1. MnPtO4 (space group Fdd2): r²SCAN+U calculated direct band gap 0.51 eV
2. CrThI4Br2 (space group C2/c): r²SCAN+U cell volume per atom 42 Å^3/atom
3. VNBr2 (space group Cmc21, No. 36), no spin: r²SCAN+rVV10 crystallographic density D_x 3.28 g/cm³, cohesive energy per atom 3.96 eV/atom
4. Lu6B14O21Cl18 (space group P1, No. 1): r²SCAN+rVV10 cell volume per atom 18 Å^3/atom
5. LaI9 (space group R-3c, No. 167): r²SCAN+rVV10 crystallographic density D_x 4.44 g/cm³, cohesive energy per atom 2.31 eV/atom
6. CsCo2H4 (space group F-43m, No. 216): r2SCAN crystallographic density D_x 3.68 g/cm³, E_compound − E_competing phases 332 meV/atom, cohesive energy per atom 2.59 eV/atom
7. ZrAg2Zn (space group Fm-3m): PBE cell volume per atom 18 Å^3/atom
8. BiCuS2 (space group Pnma): r²SCAN+rVV10 shear modulus G 27 GPa, Young's modulus E 70 GPa